r²SCAN gives Zn5Ga [P4/mmm] a Zn 3d PDOS per atom integrated over occupied states of 10, an E$_{F}$-referenced center of mass of the occupied Zn 3d partial DOS of -7.89 eV, a Ga 4s PDOS per atom integrated over occupied states of 1.4, an E$_{F}$-referenced center of mass of the occupied Ga 4s partial DOS of -6.12 eV, a Ga 4p PDOS per atom integrated over occupied states of 2.6 and an E$_{F}$-referenced center of mass of the occupied Ga 4p partial DOS of -4.40 eV.
r²SCAN gives FeCo5 [Cmmm] an average QTAIM atomic volume of Fe of 10.7 Å³ and an average QTAIM atomic volume of Co of 11.0 Å³.
r²SCAN gives ZrZn16 [Cmcm] an average QTAIM atomic volume of Zr of 14.5 Å³ and an average QTAIM atomic volume of Zn of 14.9 Å³.
r²SCAN predicts that CaZnGa$_{4}$ [Cmcm] has a calcium 3d density of states at the Fermi energy per eV per calcium atom of 0.27, a zinc 3d density of states at the Fermi energy per eV per zinc atom of 0.013, a gallium 4s density of states at the Fermi energy per eV per gallium atom of 0.090 and a gallium 4p density of states at the Fermi energy per eV per gallium atom of 0.26.
r2SCAN+rVV10 predicts that BiAuS$_{2}$ [Cm] has a hole effective mass at 6° from the normal to the bc plane of 0.33 m_e, a b-axis hole mass m$_{h}$,b of 0.89 m_e and a m$_{h}$* (6° from c) of 1.5 m_e.
r²SCAN gives Zr$_{5}$Si$_{3}$Bi [P6$_{3}$/mcm] a zirconium 4d density of states at the Fermi energy per eV per zirconium atom of 0.54, a silicon 3p density of states at the Fermi energy per eV per silicon atom of 0.11, a bismuth 6s density of states at the Fermi energy per eV per bismuth atom of 0.012 and a bismuth 6p density of states at the Fermi energy per eV per bismuth atom of 0.19.
r²SCAN gives MgZr$_{5}$Ru$_{6}$ [Immm] an interband contribution to ε$_{2}$ at 3 eV of 22 and an interband contribution to ε$_{2}$ at 5 eV of 15.
HSE predicts that K$_{2}$PaF$_{6}$ [P$\bar{6}$2m] has a maximum absolute local magnetic moment on Pa (atomic-sphere integration) of 0.82 Bohr magnetons.
r²SCAN predicts that AgAu$_{5}$Al [P4/mmm] has an electronic DOS at the Fermi energy of 0.26 per eV per atom.
r²SCAN gives W$_{2}$FeIr$_{9}$ [P4/mmm] a plasma frequency ω$_{p}$ of 4.03 eV, an rms Fermi velocity ⟨v_F²⟩^(1/2) of 5.27 ×10⁵ m/s, a bulk resistivity × electron mean free path of 17.1 ×10⁻¹⁶ Ω m², a minimum plasma frequency of 3.68 eV, a maximum plasma frequency of 4.20 eV and a resistivity × MFP along the best axis of 15.6 ×10⁻¹⁶ Ω m².
r²SCAN predicts that NaZn(BH$_{4}$)$_{3}$ [P2$_{1}$/c] has a slope of E$_{g}$ versus pressure of -76.0 meV/GPa, a calculated dE_g/d ln V of 0.78 eV, a calculated V(∂E$_{g}$^dir/∂V) of 0.52 eV and a modulus of hydrostatic compression of 10.3 GPa.
r²SCAN predicts that Nb3AsTe3 [P63/m] has a C$_{11}$ of 122 GPa, a C$_{12}$ of 39.1 GPa, a C$_{13}$ of 49.3 GPa, a C$_{33}$ of 128 GPa and a C$_{44}$ of 62.6 GPa.
r2SCAN+U gives BaV$_{7}$O$_{9}$ [P4/mmm] a plasma frequency ω$_{p}$ of 1.54 eV, an rms Fermi velocity ⟨v_F²⟩^(1/2) of 2.87 ×10⁵ m/s, a bulk resistivity × electron mean free path of 60.8 ×10⁻¹⁶ Ω m², a minimum plasma frequency of 0.01 eV, a maximum plasma frequency of 1.89 eV and a resistivity × MFP along the best axis of 40.5 ×10⁻¹⁶ Ω m².
r²SCAN predicts that Zr$_{2}$NiN [Cmcm] has an interband contribution to ε$_{2}$ at 3 eV of 14 and an interband contribution to ε$_{2}$ at 5 eV of 9.2.
r²SCAN gives Zr$_{2}$GeC MAX phase a plasma frequency ω$_{p}$ of 4.66 eV, an rms Fermi velocity ⟨v_F²⟩^(1/2) of 5.80 ×10⁵ m/s, a bulk resistivity × electron mean free path of 14.4 ×10⁻¹⁶ Ω m², a minimum plasma frequency of 4.25 eV, a maximum plasma frequency of 4.85 eV and a resistivity × MFP along the best axis of 14.0 ×10⁻¹⁶ Ω m².
r²SCAN gives YAgSn$_{2}$ [P4/mmm] a C$_{11}$ of 92.6 GPa, a C$_{12}$ of 65.0 GPa, a C$_{13}$ of 49.4 GPa, a C$_{33}$ of 119 GPa, a C$_{44}$ of 26.3 GPa and a C$_{66}$ of 33.2 GPa.
r²SCAN gives alpha-NbPt$_{3}$ an unscreened plasma energy of the conduction electrons of 3.76 eV, a lowest bare plasma energy over all polarisations of 2.77 eV, a solar absorptance at zero transmittance of 43 %, a visible light transmittance of a 10 nm film of 13 %, a width of the energy range where the principal components of Re ε differ in sign of 0.00 eV and a mean imaginary dielectric constant ε₂ due to interband transitions at wavelengths of 800 to 2500 nm of 31.
r²SCAN predicts that Sr2Pt3GaSi4 [P-4m2] has a Si 3p PDOS per atom integrated over occupied states of 3.0 and an E$_{F}$-referenced center of mass of the occupied Si 3p partial DOS of -3.63 eV.
r2SCAN + spin-orbit coupling gives MnFeIr$_{6}$ [P4/mmm] a magnetic anisotropy constant K of -15.1 MJ/m³, a MAE of -5.2 meV per magnetic atom and a spin magnetization of 0.09 T.
r²SCAN gives Ba$_{2}$CuAl$_{4}$Si$_{3}$ [P$\bar{4}$m2] a 400–700 nm absorption cross section per volume of a sphere in water in the small-particle limit of 13 μm²/μm³ and a 700–1350 nm absorption cross section per volume of a sphere in water in the small-particle limit of 5.2 μm²/μm³.
r²SCAN predicts that eta-TiNi$_{3}$ has a 400–700 nm absorption cross section per volume of a sphere in water in the small-particle limit of 7.0 μm²/μm³ and a 700–1350 nm absorption cross section per volume of a sphere in water in the small-particle limit of 2.0 μm²/μm³.
r²SCAN gives LiGa(CO$_{3}$)$_{2}$ [R$\bar{3}$] a cell volume per atom of 9.0 Å^3/atom.
r²SCAN predicts that LiP [P21/c] has an effective mass of electrons along the crystallographic b axis of 0.39 m_e, a CB effective mass m$_{e}$* at 22° from the a* direction of 0.40 m_e and a conduction-band effective mass along the [10$\bar{1}$] axis of 1.6 m_e.
r²SCAN predicts that SrLa2HfO6 [R3] has an E_above_hull of 75 meV per atom, a cohesive energy E$_{c}$ of 6.90 eV/atom, a volumetric mass density of 6.69 g/cm³ and a formation energy with SOC of -3.592 eV/atom.